tetragonal (P42/nmc) ZrO2 with Ce on 6.25% of the cation sites, clamped to the polar phase's (111) plane at 0% biaxial strain, in its own lowest orientation, one quasi-random Zr30Ce2O64 cell by r2SCAN+rVV10 -> effective coordination number of cerium 7.5, average first-shell bond length of Ce 2.293 angstrom, effective coordination number of zirconium 6.6, average first-shell bond length of Zr 2.157 angstrom, effective coordination number of oxygen 3.3, average first-shell bond length of O 2.165 angstrom
non-polar orthorhombic (Pbcn) HfO2 with Ce on 6.25% of the cation sites, with the dopants filling adjacent cation planes in turn, normal to the polar phase's c axis, stress-free, Hf30Ce2O64 cell by r2SCAN+rVV10 -> effective coordination number of cerium 5.8, average first-shell bond length of Ce 2.230 angstrom, effective coordination number of hafnium 5.8, average first-shell bond length of Hf 2.083 angstrom, effective coordination number of oxygen 2.9, average first-shell bond length of O 2.089 angstrom
t-phase Hf₀.₅Zr₀.₅O₂ (space group P42/nmc) with 6.25 cation% Ce, clamped to the polar phase's (001) plane at -1% biaxial strain, in its own lowest orientation, one quasi-random Hf15Zr15Ce2O64 cell by r2SCAN+rVV10 -> effective coordination number of cerium 7.6, average first-shell bond length of Ce 2.286 angstrom, effective coordination number of hafnium 6.6, average first-shell bond length of Hf 2.135 angstrom, effective coordination number of zirconium 6.7, average first-shell bond length of Zr 2.153 angstrom